Simulation summary

compound; space group; theory; mean distance from the Ru site to its 8 nearest neighbours [Å]
Ru3Mo5; C2/m; DFT (PBEsol); 2.692